- chlorinated (-111) facet of m-HfO2 carrying 9.2 Cl per square nanometre, reaction Hf* + Cl* + H(Me2amd)(g) → Hf(Me2amd)* + HCl(g) (Me2amd = N,N'-dimethylacetamidinate) at a top Hf atom (originally bonded to 4 O and 3 Cl), surface unit cell of 1.31 nm²: rev-vdW-DF2//r2SCAN+rVV10 (remark: not checked against measurements; includes the strain of a crowded layer; may include a rearrangement of the surface) reaction energy of ligand uptake -1.08 eV
- m-Hf0.5Zr0.5O2 (-101) slab in vacuum (P21/c, 6 cation layers), alternating Hf and Zr planes, bare surfaces: HSE06 on r2SCAN+rVV10 geometries (remark: not checked against measurements) surface energy γ (mean of both faces) 1.36 J/m^2, energy with respect to the bulk monoclinic (P21/c) phase 496.7 meV per cation, absolute vacuum-level difference between the two surfaces 0.00 eV
- polar orthorhombic (Pca21) Hf0.5Zr0.5O2 with Ti on 6.25% of the cation sites, (001) film at +1% biaxial strain, one quasi-random Hf15Zr15Ti2O64 cell, uniform polarization reversal with oxygen crossing the cation planes, through Pbcm: DFT-PBEsol (remark: not checked against measurements) ΔE_sw (switching barrier) 145.8 meV per formula unit, energy of the switched state referenced to the as-built state, dopants staying on the same sites 0.4 meV per formula unit, spontaneous polarisation along c, taken as half the switched charge 70.5 μC cm⁻²
- OsSi (Pm-3m), 0.2 at.% excess Si: r2SCAN + transition-state theory with r2SCAN vibrations (remark: this method missed its lab check on diffusion in compounds; uses lower magnetic states in which it wasn't relaxed; a lower path may exist) Arrhenius activation energy of the Os net-transport diffusion coefficient (not the tracer one) at 300 °C 4.11 eV, log10 of the mass-transport (non-tracer) diffusion coefficient of Os in cm²/s at 100 °C -59.9, log10 of the mass-transport (non-tracer) diffusion coefficient of Os in cm²/s at 300 °C -41.6, log10 of the mass-transport (non-tracer) diffusion coefficient of Os in cm²/s at 400 °C -35.9, diffusion prefactor D_0 for net transport of osmium, not tracer 3e-06 cm²/s, activation volume for net-transport (non-tracer) diffusion of Os 0.11 atomic volumes
- pair of neutral B and Ne atoms in vacuum, energies in the center-of-mass system, collision at zero impact parameter, lowest state found: scalar-relativistic CCSD(T) (remark: not checked against measurements) minimum internuclear distance at a collision energy of 1000 eV 0.2221 Å, minimum internuclear distance at a collision energy of 3000 eV 0.1202 Å
- amorphous In-Ga-Zn oxide (In:Ga:Zn = 2:1:1), O atom (bonded to 2 In, 1 Ga and 1 Zn; 3.87 Å from the defect) at an O vacancy holding one H (charge -1; as H on metal; the missing O was bonded to 2 In and 1 Ga; nearest metals Ga at 1.5 Å, In at 1.7 Å, In at 2.3 Å, Ga at 3.8 Å and In at 3.9 Å): LAK on r2SCAN geometries (remark: such values missed their lab check; a learned potential made the glass; metals trap two of the electrons, and in HSE06 such forms are almost never as stable as charge +1) C_Q (e²qQ/h) of ¹⁷O 2.07 MHz
- amorphous Zr2Al2O7 with one added Cu atom, lowest-energy site per supercell, averaged over supercells: PBEsol on r2SCAN geometries (remark: not checked against measurements; a learned potential made the glass; charge or spin leaves the guest in some cells) (-1/+1) CTL above the VBM 2.98 eV
- 4H-silicon carbide (P6_3mc, no. 186), defect pair of O incorporated on the C sublattice and a Si vacancy, 4H polytype, charge -2, on the Si site with 4 C at 1.88 to 1.89 Å and the C site with 4 Si at 1.88 to 1.90 Å, atom: O with 3 Si at 1.83 Å, part of the defect: HSE06 ΔSCF on r2SCAN geometries (remark: such values missed their lab check) O 1s XPS chemical shift vs. O on the C site (q = +2) -1.76 eV
- Ru(0001) (clean surface), reaction HfCp(OMe)3 → C8H13HfO3* + H* (by C-H scission; HfCp(OMe)3 = (cyclopentadienyl)trimethoxohafnium) at a full inhibitor layer of butanethiol (bound by BuSH → C4H9S* + ½ H2; 5.7 per nm²), less one molecule per cell,, 1.57 nm² surface unit cell: optB88-vdW//r2SCAN+rVV10 (remark: not checked against measurements; an unconfirmed saddle) ΔE_TS (vs. separated reactants) 0.68 eV, barrier height measured from the adsorbed state 1.62 eV, transition-state destabilization by the inhibitor (positive if raised), inhibited minus uninhibited surface at their respective best sites 2.50 eV
- an O vacancy with added N near the interface of orthorhombic Hf0.5Zr0.5O2(100) on amorphous SiO2, 0.7 Å into the orthorhombic Hf0.5Zr0.5O2 from interface 1: DFT-HSE06 (remark: one site in one model; includes a wider rearrangement of the stack; not checked against measurements) dissociation energy for release of a free N atom, defect charge q = +2 in both initial and final states 1.94 eV, dissociation energy for release of a free N atom, defect charge q = +1 in both initial and final states 4.00 eV, binding energy (positive if bound) relative to a free N atom (Fermi level at mid-gap of orthorhombic Hf0.5Zr0.5O2) 2.35 eV
- a-InGaZnO (In:Ga:Zn = 2:3:1) with one O atom replaced by N, O site with initial bond lengths O–Ga 1.88 and 2.02 Å, O–Zn 2.12 Å, O–In 2.22 Å, Fermi level at the CBM, chemical potentials from ½N2 and ½O2: DFT-r2SCAN (remark: a learned potential made the glass; not checked against measurements, and a related check on crystals missed; one site in one model) defect formation energy, q = +1 6.03 eV, defect formation energy, q = -1 3.77 eV
- gas-phase electron-impact dissociative ionization AsH(CF3) + e⁻ → As(CF3)⁺ (rearranged) + H + 2e⁻: ωB97M-V//ωB97X-D3(BJ) (remark: not checked against measurements) thermochemical onset at 0 K 11.50 eV